Calculated properties

1. NiCuAl2 (P4mm): r²SCAN N(E) within ~0.2 eV of E_F 0.305 states/eV per atom, Fermi-surface average of v_F 6.780 10⁵ m/s